Q: What does optB86b-vdW give for SrO (P6_3/mmc)?
A: The formation energy per atom is -2.81 eV atom⁻¹.
In experiments on SrO (NaCl type, Fm-3m), the formation enthalpy is -592 kJ/mol (298 K).

Task: estimate the r²SCAN result for NaCuF4 (I4/mcm).
Answer: formation energy per atom -2.12 eV atom⁻¹

Q: What does r2SCAN+rVV10 give for Al(N3)Cl2 (C2/m)?
A: The formation energy per atom is -0.72 eV atom⁻¹.

Q: What does r2SCAN+rVV10 give for YIn3Te4 (Pm-3m)?
A: The formation energy per atom is -0.71 eV atom⁻¹.

Task: estimate the r²SCAN result for Li2In3 (P4/mmm).
Answer: formation energy per atom -0.26 eV atom⁻¹

Q: What does r²SCAN give for SrZn(CN2)2 (Cmcm)?
A: The formation energy per atom is -0.57 eV atom⁻¹.

Task: estimate the vdW-DF-cx result for GaSi6SCl (P3m1).
Answer: formation energy per atom -0.30 eV atom⁻¹

Task: estimate the r²SCAN result for Cs2CaSnO4 (P2/c).
Answer: formation energy per atom -2.00 eV atom⁻¹

Task: estimate the r2SCAN+rVV10 result for BaI4 (Cm).
Answer: formation energy per atom -1.22 eV atom⁻¹

Task: estimate the GGA-PBEsol result for Na2H(OH) (Pm).
Answer: formation energy per atom -0.89 eV atom⁻¹

Q: What does r²SCAN give for SrPb2As2 (P-3m1)?
A: The formation energy per atom is -0.68 eV atom⁻¹.

Q: What does GGA-PBEsol give for Ti3Ta2Sb (P4/mmm)?
A: The formation energy per atom is -0.20 eV atom⁻¹.

Task: estimate the r²SCAN result for Li2OsO4 (C2/m).
Answer: formation energy per atom -1.59 eV atom⁻¹

Q: What does r2SCAN+rVV10 give for CsKCdPb (P2_1/m)?
A: The formation energy per atom is -0.26 eV atom⁻¹.

Q: What does GGA-PBEsol give for wurtzite ZnO?
A: The formation energy per atom is -1.47 eV atom⁻¹.
As measured, ZnO (P63mc) has a formation enthalpy of -350.5 kJ/mol (wurtzite, 298.15 K).

Task: estimate the r2SCAN+rVV10 result for CaTaVO6 (Cm).
Answer: formation energy per atom -3.05 eV atom⁻¹

Task: estimate the r²SCAN result for Ca3LaPd4 (Im-3m).
Answer: formation energy per atom -0.71 eV atom⁻¹

Q: What does GGA-PBEsol give for LiMgSi (F-43m)?
A: The formation energy per atom is -0.01 eV atom⁻¹.

Task: estimate the GGA-PBEsol result for LuCuSn (P6_3mc).
Answer: formation energy per atom -0.58 eV atom⁻¹

Task: estimate the r²SCAN result for Sc2Ni2B2C3 (I4/mmm).
Answer: formation energy per atom -0.41 eV atom⁻¹

Q: What does r2SCAN+rVV10 give for RbIr2Sb2 (I4/mmm)?
A: The formation energy per atom is -0.33 eV atom⁻¹.

Task: estimate the r²SCAN result for Sr2(BH4)I3 (P3m1).
Answer: formation energy per atom -1.11 eV atom⁻¹

Q: What does r2SCAN+D4 give for Li3IrAs6 (R-3c)?
A: The formation energy per atom is -0.30 eV atom⁻¹.

Task: estimate the r²SCAN result for CuCl (P4_2/ncm).
Answer: formation energy per atom -0.55 eV atom⁻¹
In the lab, CuCl (F-43m) shows a formation enthalpy of -137.2 kJ/mol, or -0.711 eV/atom.